{"compound": "orthorhombic Ba2Sr3Pd(010) surface", "space_group": "Immm", "system": "11.9 Å thin film", "method": "DFT (PBEsol)", "calculated electronic band gap [eV]": 0.00}